DFT results

AgCuAl intermetallic [Imm2], (010)-oriented surface, 4.8-Å-thick slab / GGA-PBEsol / density of states within about 0.2 eV of the Fermi level: 0.401 states/eV per atom
BiSbS₃, sheet / RPBE (remark: doubtful: it includes the strain energy of another functional's geometry) / formation energy: -0.22 eV/atom